Simulation summary

rev-vdW-DF2//r2SCAN+rVV10 run on Ti(0001) with 0.8 I/nm² on the terrace, etch step *TiI + *I → TiI2(g) (the Ti is an adatom, and takes I from the terrace), in-plane supercell area: 1.19 nm2 (remark: not checked against measurements; its electronic state is in doubt; r2SCAN+rVV10's magnetism here may be an artefact; the open-shell product is less sure) finished: net reaction energy after product desorption = 5.42 eV, desorption energy of the product molecule = 5.44 eV
rev-vdW-DF2 run on reaction PhMe* → cyclo[C(CH2)CHCHCHCHCH]* + H* on Mo(110) (remark: not checked against measurements) finished: reaction energy for separately adsorbed reactants and products = -0.77 eV
HSE06-D3(BJ)//r2SCAN+rVV10 run on amorphous HfO₂ film surface with an areal OH density of 6.7/nm², reaction O-[C4H12NSi]* + HfCp2Me2 → O-Hf(C5H5)2Me* + [C4H12NSi]Me (HfCp2Me2 = bis(cyclopentadienyl)dimethylhafnium) at a full inhibitor layer of bis(dimethylamino)dimethylsilane (bound by SiMe2(NMe2)2 + H* → SiC4H12N* + C2H7N; 1.7 per nm²), 1.19 nm² periodic slab model (remark: not checked against measurements; one patch of a glass that a learned potential made) finished: reaction energy to the adsorbed products, relative to the separated reactants = -0.99 eV, overall reaction energy, separated reactants to separated products = 0.25 eV
rev-vdW-DF2 run on reaction Al(N(CH3)2)2* → Al(N(CH3)2)* + N(CH3)2* on Al-terminated γ-TiAl(110) (remark: this method puts whole depositions too far uphill) finished: reaction energy for separately adsorbed reactants and products = 0.62 eV
r2SCAN+rVV10 run on otherwise H-covered Si(001)-2×1, with its top three layers of Ge, reaction Cl* + H* → HCl(g) (recombinative desorption; both atoms leave one Ge atom) with both atoms from the first of two neighbouring top atoms that aren't dimerised (GeH-Cl and GeH-H), 2.36 nm² simulation cell (remark: not checked against measurements) finished: reaction energy including product desorption = 1.41 eV, E_rxn, adsorbed final state, no desorption = 1.20 eV, desorption energy E_des (gaseous product) = 0.21 eV
r2SCAN+rVV10//rev-vdW-DF2 run on the reaction BH2N(C(CH3)(NCH(CH3)2))(CH(CH3)2)* → iPr-amd* + BH2* on Cu(111), iPr-amd: N,N'-diisopropylacetamidinate (remark: not checked against measurements) finished: reaction energy for separately adsorbed reactants and products = 1.01 eV
rev-vdW-DF2 run on CH₃CO* dissociation to CH₂CO* + H* on Zn/Ir(111) with 15.5 Zn atoms/nm², periodic surface cell of 1.03 square nanometres (remark: not checked against measurements) finished: reaction energy for separately adsorbed reactants and products = 1.11 eV
ωB97M-V//r2SCAN+rVV10 run on β-Si₃N₄(0001) with surface group densities of 6.0 nm⁻² (OH) and 6.0 nm⁻² (NH), reaction Mo(cht)(CO)3 → Mo(cht)(CO)2* + CO (Mo(cht)(CO)3 = tricarbonyl(cycloheptatriene)molybdenum), 1.50 nm² periodic slab model (remark: not checked against measurements; the slab has a lower form) finished: reaction energy to the adsorbed products, relative to the separated reactants = 0.06 eV, overall reaction energy, separated reactants to separated products = 0.26 eV, desorption energy E_des of the gas-phase product = 0.20 eV
RPBE//rev-vdW-DF2 run on reaction Rh(cyclo[CH2CH2CHCHCH2CHCHCH])(Cp)* → Rh(Cp)* + cyclo[CH2CH2CHCHCH2CHCHCH]* on Rh(211) (remark: this method puts whole depositions too far uphill) finished: reaction energy for separately adsorbed reactants and products = -0.96 eV
rev-vdW-DF2//r2SCAN+rVV10 run on clean (100) surface of TiN, reaction HfCl4 → HfCl3* + Cl* at a full inhibitor layer of butanethiol (bound by BuSH → C4H9S* + ½ H2; 5.6 per nm²), 1.78 nm² periodic slab model (remark: not checked against measurements; other bonds change too; the inhibitors move aside, over an unknown barrier; the reference layer relaxed to a lower form) finished: reaction energy to the adsorbed products, relative to the separated reactants = 0.95 eV
optB88-vdW//r2SCAN+rVV10 run on clean Ru(0001), reaction C4H10O3P* + H2O → BuPO3H2 + OH* at a full inhibitor layer of butylphosphonic acid (bound by BuPO3H2 → PC4H10O3* + ½ H2; 5.7 per nm²), 1.57 nm² periodic slab model (remark: r2SCAN+rVV10 missed its lab check on layers' densities and losses; other bonds change too) finished: reaction energy to the adsorbed products, relative to the separated reactants = 0.86 eV, overall reaction energy, separated reactants to separated products = 1.43 eV, desorption energy E_des of the gas-phase product = 0.57 eV
RPBE//rev-vdW-DF2 run on Al(CH₃)₂* → Al(CH₃)* + CH₃* on Al-terminated Al₃Ti(110) (remark: this method puts whole depositions too far uphill) finished: reaction energy for separately adsorbed reactants and products = -0.04 eV
r2SCAN+rVV10//rev-vdW-DF2 run on reaction ZrCp2* + H* → Zr(Cp)* + CpH* on Si-terminated ZrSi2(021) (axes c < a < b) (remark: this method puts whole depositions too far uphill) finished: reaction energy for separately adsorbed reactants and products = -0.20 eV
RPBE//rev-vdW-DF2 run on surface reaction CH₃NC(CH₃)NCH₂_ads → CH₃CNCH₂_ads + CH₃N_ads at the Ni/Si-terminated (111) surface of NiSi (remark: not checked against measurements) finished: reaction energy for separately adsorbed reactants and products = -0.09 eV
r2SCAN+rVV10 run on W(110) with a (2×1) overlayer of 0.5 ML O in threefold hollow sites, reaction aniline → C6H6N* + H* (by C-H scission, with the H going to the surface's O), 1.13 nm² periodic slab model (remark: not checked against measurements) finished: reaction energy to the adsorbed products, relative to the separated reactants = -0.38 eV
rev-vdW-DF2 run on reaction Mo((CH3)3CN)(NH2)* → Mo((CH3)3CN)(NH)* + H* on Mo/N-terminated β-Mo2N(001) (remark: this method puts whole depositions too far uphill; the program warned about an electronic state) finished: reaction energy for separately adsorbed reactants and products = -0.01 eV
HSE06-D3(BJ)//r2SCAN+rVV10 run on methylated amorphous SiO2 (a model of SiOCH), with 2.8 Si-CH3 and 1.4 OH per nm², reaction O-H* + Si2H6 → O-SiH3* + SiH4, 1.45 nm² cell (remark: not checked against measurements; one patch of a glass that a learned potential made; the slab may have a lower form) finished: reaction energy to the adsorbed products, relative to the separated reactants = -1.24 eV, overall reaction energy, separated reactants to separated products = -1.07 eV, desorption energy E_des of the gas-phase product = 0.16 eV
HSE06-D3(BJ)//r2SCAN+rVV10 run on native cobalt oxide, modelled as wurtzite CoO(0001) with 5.7 bridging OH/nm², reaction Mo(NMe2)4 → Mo(NMe2)3* + NMe2* (with further changes of bonds; Mo(NMe2)4 = tetrakis(dimethylamido)molybdenum), 1.40 nm² periodic slab model (remark: not checked against measurements; other bonds change too) finished: reaction energy to the adsorbed products, relative to the separated reactants = -1.47 eV
optB88-vdW//rev-vdW-DF2 run on surface reaction Al(CH₃)₂Cl_ads → Al(CH₃)Cl_ads + CH₃_ads at the Al/Co-terminated (110) surface of CoAl (remark: this method puts whole depositions too far uphill) finished: reaction energy for separately adsorbed reactants and products = -0.47 eV
r2SCAN on r2SCAN+rVV10 geometries run on silicon-rich amorphous SiN:H containing 13 at.% hydrogen (modeled as Si₅₂N₅₆H₁₆), reaction Si-N + H2 → Si-H + H-N of one molecule with one Si-N bond, at one 1.79 Å bond picked for a low product, with the attacked Si bonded to 3 N and 1 Si, and the leaving N to 3 Si at angles of 111° and 128° to the bond (remark: the same calculation in r2SCAN+rVV10 missed its lab check on reaction energies; the glass is a bond-switching model) finished: ΔrE relative to the infinitely separated molecule and glass, negative if exoergic = -0.64 eV
optB88-vdW//rev-vdW-DF2 run on SiI₂OH(a) → SiI₂(a) + OH(a) at the Si-terminated MoSi₂(112) surface, tetragonal polymorph (remark: not checked against measurements; a pose with a barely broken bond is lower) finished: reaction energy for separately adsorbed reactants and products = -0.24 eV
rev-vdW-DF2 run on the reaction SiI2* → SiI* + I* on Si-terminated C49-TiSi2(021) (axes a < c < b) (remark: not checked against measurements; an adsorbate has partly split) finished: reaction energy for separately adsorbed reactants and products = -0.86 eV
RPBE//r2SCAN+rVV10 run on otherwise hydrogen-terminated Si(110) surface, reaction SnH3* → SnH* + H2(g) (elimination from an adsorbed fragment; the group's H leaves with one of its own H atoms) at two bonded surface atoms (Si-SnH3 and Si-H), 1.25 nm² simulation cell (remark: not checked against measurements; the surface rearranged as it relaxed) finished: reaction energy including product desorption = 0.28 eV, E_rxn, adsorbed final state, no desorption = 0.30 eV, desorption energy E_des (gaseous product) = -0.02 eV
r2SCAN+rVV10//rev-vdW-DF2 run on the reaction C2H4* → CH2CH* + H* on Co(0001) (remark: not checked against measurements) finished: reaction energy for separately adsorbed reactants and products = 0.16 eV
RPBE//rev-vdW-DF2 run on reaction Ir(acac)3* → Ir(CH3C(O)CHC(CH2)O)(acac)2* + H* on Si-terminated IrSi(011) (axes b < a < c), acac: acetylacetonate (remark: this method puts whole depositions too far uphill) finished: reaction energy for separately adsorbed reactants and products = -0.03 eV
RPBE//rev-vdW-DF2 run on bond-breaking step that turns adsorbed CNH₂ into adsorbed CNH plus hydrogen adatom on Al/Ir-terminated IrAl(110) (remark: not checked against measurements) finished: reaction energy for separately adsorbed reactants and products = -0.17 eV
r2SCAN+rVV10//rev-vdW-DF2 run on reaction Al(C2H5)3* + ScCp2Cl* → Al(C2H5)3Cl* + ScCp2* on Al/Sc-terminated Al3Sc(111) (remark: this method puts whole depositions too far uphill) finished: reaction energy for separately adsorbed reactants and products = 0.51 eV